Q: What does HSE06 give for the magnesium cadmium selenide MgCd2Se3 (No. 44)?
A: The calculated energy band gap is 2.11 eV.

Q: What does r²SCAN give for the lithium titanium cobalt germanide LiTiCoGe (No. 216)?
A: The lowest antisite pair formation energy is 1.44 eV.

Q: What does PBEsol give for the (01-12) facet of titanium aluminum carbide Ti5Al2C3 (No. 166)?
A: The WF is 4.02 eV.

Task: estimate the RPBE result for the (0001) surface of Mn5Ge3 (P63/mcm) (remark: on (0001), next to Mn).
Answer: DFT-RPBE H2 dissociation barrier starting from the gas-phase molecule 0.052 eV, ΔE‡(H2* dissociation, RPBE) 0.32 eV, DFT-RPBE transition state energy for dissociative chemisorption of H2 0.05 eV and RPBE dissociative adsorption energy of H2 (adjacent fragments) -0.05 eV